{"formula": "self-trapped holes (a peroxide at charge +2) in amorphous Ga-Zn oxide (Ga:Zn = 1:1)", "xc": "HSE06 (relaxed in HSE06)", "remark": "a learned potential made the glass; not checked against measurements, and a related check on crystals missed", "standard deviation over sites at the top of the valence band of the transition level (+2/0) [eV]": 0.24, "standard deviation over sites at the top of the valence band of the transition level (+2/+1) [eV]": 0.36, "standard deviation over sites at the top of the valence band of the transition level (+1/0) [eV]": 0.27, "standard deviation over sites at the top of the valence band of the transition level above valence band (+2/0) [eV]": 0.21, "standard deviation over sites at the top of the valence band of the transition level above valence band (+2/+1) [eV]": 0.40, "standard deviation over sites at the top of the valence band of the transition level above valence band (+1/0) [eV]": 0.13}